First-principles data

amorphous InGaZn4O7 capped with amorphous Al2O3, Al atom (bonded to 3 O at 1.76 to 1.78 Å and 1 N at 1.89 Å; bonded to the added N; 5.2 Å into the amorphous Al2O3 from the interface) at an O vacancy with added N (charge +1; 5.3 Å into the amorphous Al2O3 from the interface) in a stack | HSE06 (remark: one small model of the interface) | IAO atomic charge of aluminum in the electronic ground state: 1.34 e
amorphous InGaZnO4 capped with amorphous Al2O3, Al atom (bonded to 4 O at 1.70 to 1.84 Å; 3.0 Å from the defect's centre; 1.9 Å into the amorphous Al2O3 from the interface) at an O vacancy with added S (charge +2; 0.7 Å into the amorphous InGaZnO4 from the interface) in a stack | HSE06 (remark: one small model of the interface; includes a wider rearrangement of the stack; atoms move off their sites) | IAO atomic charge of aluminum in the electronic ground state: 1.34 e
slab of Al0.25Ga0.75N with Si3N4-covered polar faces, Al atom (bonded to 1 H at 1.75 Å and 4 N at 1.93 to 2.00 Å; bonded to the added H; 3.2 Å into the Al0.25Ga0.75N from the interface at the metal face (0001) of Al0.25Ga0.75N) at interstitial H (charge -1; 2.6 Å into the Al0.25Ga0.75N from the interface at the metal face (0001) of Al0.25Ga0.75N) in a stack | HSE06 (remark: one small model of the interface) | IAO atomic charge of aluminum in the electronic ground state: 1.03 e
pseudomorphic Al0.25Ga0.75N on GaN(0001), Al atom (bonded to 3 N at 1.86 Å; 2.1 Å from the defect's centre; 0.9 Å into the Al0.25Ga0.75N from the interface at the N face (000-1) of GaN) at an N vacancy (charge +1; 1.6 Å into the Al0.25Ga0.75N from the interface at the N face (000-1) of GaN) in a stack | HSE06 (remark: one small model of the interface; the alloy is an ordered stand-in) | IAO atomic charge of aluminum in the electronic ground state: 0.99 e